First-principles data

r²SCAN predicts that Bi on Ge's site next to C on Ge's site in diamond-cubic Ge (Fd-3m) (at the measured lattice, charge -1, atom: Bi with 3 Ge at 2.71 to 2.73 Å and 1 C at 2.72 Å, part of the defect) has a ground-state q_Bader(Bi) of 0.32 e.
r²SCAN gives Bi migration by the vacancy mechanism in Rh (Fm-3m) (on Rh's site, paired with a vacancy of Rh) a q_Bader(Bi) at the transition state of 0.66 e, a m_Bi at the TS of 0 Bohr magnetons, a V_rel (saddle point) of 6.7 Å3 and a nearest bismuth-rhodium distance at the transition state of 2.68 Å.